| Compound | Space group | System | Theory | Remark | Result |
|---|---|---|---|---|---|
| Si-Si cleavage by OH⁻(aq) in SiGe modeled as the Si(OH)3-Si(SiH3)(GeH3)2 cluster | - | plus 3 explicit H2O, etchant conc. 1 M, proceeding associatively | ωB97M-V/SMD//B3LYP-D4 | this method missed its lab check | electronic energy change on forming the reactant complex from the isolated reactants -102.6 kJ/mol; ΔE_elec of TS1 (Si–O formation, H transfer) vs. separated reactants -47.6 kJ/mol; electronic energy of formation of the first intermediate (adduct) from the isolated reactants -80.3 kJ/mol; E_elec of the Si–Si cleavage transition state TS2 relative to the sum of the isolated reactant energies -83.4 kJ/mol; electronic energy ΔE of intermediate 2 (after bond scission, with a new group bound to the centre) referenced to the free reactants -135.7 kJ/mol; ΔE(TS3, H transfer) relative to isolated reactants -95.6 kJ/mol |
| bilayer GaSe-structure Ga2SSe in AbbA CbbC stacking with Se faces meeting at the interface (S-Ga-Ga-Se below, Se-Ga-Ga-S above) | - | sites labeled bottom to top, uppercase for anions and lowercase for cations | HSE06 on r2SCAN+rVV10 geometries | not checked against measurements | calculated band-gap energy 2.66 eV |
| clean CoSi2(111) surface with Si–Co–Si trilayer termination | - | I atom (bonded to Hf, and to Co and Si of the surface; one of 2 alike) of intact adsorbed HfI4, adsorbate coverage of 0.91 per nm² | r2SCAN ΔSCF on r2SCAN+rVV10 geometries | not checked against measurements; at best metastable, as a reacted form is lower | I 3d5/2 BE shift (after adding the work function of the surface without adsorbates, reference: I attached to Hf in HfI4 vapor) -1.23 eV; I 3d5/2 BE shift, initial-state part (adsorbate-free surface WF added, reference: I bonded to Hf in gas-phase HfI4) 1.31 eV; I 3d5/2 BE shift due to final-state effects, referenced to I bound to Hf in HfI4 vapor (WF of the adsorbate-free surface added to the BE) -2.54 eV |
| molybdenum (Mo) | #229 | decohesion at a (100) layer of platinum atoms substituting for molybdenum, platinum sheet concentration 2.52/nm², equivalent to 1 in every 4 primitive planar cells, neutral supercell, to be split at an interlayer distance of 1.58 Å, Pt in the still intact crystal | r2SCAN | r2SCAN probably overstates the clean faces' magnetism | Bader charge on Pt -1.34 e; minimum Pt-Mo distance 2.781 Å; expansion perpendicular to the sheet -0.01 Å |